DFT results

DFT-r2SCAN gives Sc3Hf2Cu3 intermetallic (Immm) an electron occupation of the 3d subshell per scandium atom of 1.9, a centroid of the occupied Sc 3d PDOS (EF = 0) of -1.78 eV, an electron occupation of the 5d subshell per hafnium atom of 3.2, a centroid of the occupied Hf 5d PDOS (EF = 0) of -1.71 eV, an electron occupation of the 3d subshell per copper atom of 9.7 and a centroid of the occupied Cu 3d PDOS (EF = 0) of -3.36 eV. r2SCAN+rVV10 predicts that the lithium thallium thorium selenide LiTlThSe3 (Cmcm) has an electron effective mass for density of states calculations of 0.91 m_e, a 300 K effective density of conduction-band states NC of 2.2e+19 cm^-3, an E_CB2 − E_CB1 of 0.12 eV, a hole eff. mass of 0.92 m_e, a valence-band density-of-states effective mass of 1.4 m_e and a hole effective density of states (Nv) at 300 K of 4.1e+19 cm^-3. DFT-r2SCAN predicts that the gadolinium cobalt boride GdCo3B2 (P6/mmm) has an orbital-resolved DOS at EF for Gd 5d (eV⁻¹ per Gd atom) of 0.22, an orbital-resolved DOS at EF for Gd 4f (eV⁻¹ per Gd atom) of 0.030, an orbital-resolved DOS at EF for Co 3d (eV⁻¹ per Co atom) of 0.41 and an orbital-resolved DOS at EF for B 2p (eV⁻¹ per B atom) of 0.20. r2SCAN shifted to the HSE06 gap gives the sodium barium iron nitride NaBa2Fe2N3 (C2/c) a principal refractive index at 589 nm (44° from a) of 2.86, a refractive index nb at 589 nm of 3.01 and an index of refraction at 589 nm for light polarized 44° from the c-axis of 3.98. r2SCAN+rVV10 shifted to the HSE06 gap predicts that C8H4Br3N (P2_1/c) has a refractive index in the long-wavelength limit of 1.91, a high-frequency relative permittivity of 3.65, an index of refraction at 589 nm of 1.98, a birefringence in the long-wavelength limit of 0.411, a birefringence value (Δn) at λ = 589 nm of 0.475 and an Abbe number of 18. DFT-r2SCAN gives Ni3Bi2S2 (C2/m) an orbital-resolved DOS at EF for Ni 3d (eV⁻¹ per Ni atom) of 0.27, an orbital-resolved DOS at EF for Bi 6s (eV⁻¹ per Bi atom) of 0.012, an orbital-resolved DOS at EF for Bi 6p (eV⁻¹ per Bi atom) of 0.37 and an orbital-resolved DOS at EF for S 3p (eV⁻¹ per S atom) of 0.16. DFT-r2SCAN predicts that Ba5Ag5Zn2 intermetallic (C2/m) has an electron occupation of the 5p subshell per barium atom of 6.0, a centroid of the occupied Ba 5p PDOS (EF = 0) of -14.32 eV, an electron occupation of the 4d subshell per silver atom of 9.9, a centroid of the occupied Ag 4d PDOS (EF = 0) of -4.93 eV, an electron occupation of the 3d subshell per zinc atom of 10 and a centroid of the occupied Zn 3d PDOS (EF = 0) of -7.57 eV. r2SCAN+rVV10 gives Pd(AsF6)2 (P-1) an average Bader charge of Pd of 1.27 e, an average Bader charge of As of 3.23 e and an average Bader charge of F of -0.65 e. DFT-r2SCAN predicts that the zirconium nickel tin antimonide Zr10NiSnSb4 (I422) has an electron occupation of the 5p subshell per tin atom of 3.0, a centroid of the occupied Sn 5p PDOS (EF = 0) of -3.01 eV, an electron occupation of the 5s subshell per antimony atom of 1.5, a centroid of the occupied Sb 5s PDOS (EF = 0) of -10.22 eV, an electron occupation of the 5p subshell per antimony atom of 3.6 and a centroid of the occupied Sb 5p PDOS (EF = 0) of -3.63 eV. DFT-r2SCAN predicts that Ag3SiS4 (I-42m) has a DOS(EF) of 0.91 per eV per atom. DFT-r2SCAN predicts that Ni8Ga intermetallic (I4/mmm) has an EFG Vzz (Ga) of 0.13 ×10²¹ V/m², a ηQ(Ga) of 0.00, a Ga quadrupolar coupling constant CQ (absolute value) of 0.558 MHz and a highest pure quadrupole resonance frequency of gallium of 0.279 MHz. DFT-HSE06 predicts that the manganese tin oxide Mn3SnO8 (R-3m) has a theoretical lowest direct bandgap of 3.60 eV and a theoretical SOC-corrected band gap of 3.58 eV.